DFT results

r2SCAN+U run on trigonal PdTiO2 in P-3m1, #164 finished: density = 5.82 g/cm^3, energy relative to the most stable decomposition products = 323 meV atom⁻¹, electronic density of states at the Fermi level N(E_F) = 0.43 per eV per atom
r2SCAN+U run on Tm2CuO4 in I4/mmm finished: density = 9.42 g/cm^3, energy relative to the most stable decomposition products = 60 meV atom⁻¹
r²SCAN run on hexagonal La2RhSe in P63/mmc, #194 finished: density = 6.82 g/cm^3, energy relative to the most stable decomposition products = 194 meV atom⁻¹, electronic density of states at the Fermi level N(E_F) = 1.08 per eV per atom
r²SCAN run on tetragonal NdCo2Ge2 in I4/mmm, #139 finished: density = 8.13 g/cm^3, energy relative to the most stable decomposition products = -36 meV atom⁻¹, electronic density of states at the Fermi level N(E_F) = 0.54 per eV per atom
r2SCAN+U run on orthorhombic BiFe2SbO6 in Cmc21, #36 finished: density = 6.58 g/cm^3
r²SCAN run on orthorhombic Ag2MgHfO4 in Pbcn, #60 finished: density = 7.41 g/cm^3, cohesive energy E_c = 5.37 eV atom⁻¹
r2SCAN+U run on majindeite (Mg2Mo3O8) finished: density = 5.41 g/cm^3, energy relative to the most stable decomposition products = 68 meV atom⁻¹
r²SCAN run on bilayer Ruddlesden-Popper Sr3Mo2O7 finished: density = 5.79 g/cm^3, energy relative to the most stable decomposition products = 0 meV atom⁻¹, cohesive energy E_c = 5.75 eV atom⁻¹, electronic density of states at the Fermi level N(E_F) = 0.35 per eV per atom
r²SCAN run on monoclinic Y6Fe3Ni in Cm, #8 finished: density = 5.27 g/cm^3, energy relative to the most stable decomposition products = 99 meV atom⁻¹, cohesive energy E_c = 4.33 eV atom⁻¹, electronic density of states at the Fermi level N(E_F) = 0.78 per eV per atom
r²SCAN run on NiInC in I4/mmm finished: density = 6.34 g/cm^3, energy relative to the most stable decomposition products = 413 meV atom⁻¹, cohesive energy E_c = 4.62 eV atom⁻¹, electronic density of states at the Fermi level N(E_F) = 0.52 per eV per atom
r²SCAN run on tetragonal SrMg2H6 in P4/mmm, #123 finished: density = 2.07 g/cm^3, energy relative to the most stable decomposition products = 2 meV atom⁻¹, cohesive energy E_c = 2.55 eV atom⁻¹
r²SCAN run on tetragonal Ba2MoTcO6 in I4/mmm, #139 finished: density = 7.10 g/cm^3, energy relative to the most stable decomposition products = 30 meV atom⁻¹, cohesive energy E_c = 5.83 eV atom⁻¹, electronic density of states at the Fermi level N(E_F) = 0.23 per eV per atom
r²SCAN run on triclinic YAu3O6 in P-1, #2 finished: density = 9.55 g/cm^3, cohesive energy E_c = 4.26 eV atom⁻¹
r²SCAN run on triclinic Ba2Ag2WTe5 in P1, #1 finished: density = 6.87 g/cm^3, energy relative to the most stable decomposition products = 40 meV atom⁻¹, cohesive energy E_c = 3.80 eV atom⁻¹, electronic density of states at the Fermi level N(E_F) = 0.08 per eV per atom
r2SCAN+rVV10 run on monoclinic Cu3In3Ga2P2S6 in Cm, #8 finished: density = 4.65 g/cm^3, energy relative to the most stable decomposition products = 11 meV atom⁻¹, cohesive energy E_c = 3.84 eV atom⁻¹
r2SCAN+U+rVV10 run on monoclinic VN2O7 in P21/c, #14 finished: density = 2.45 g/cm^3, energy relative to the most stable decomposition products = 20 meV atom⁻¹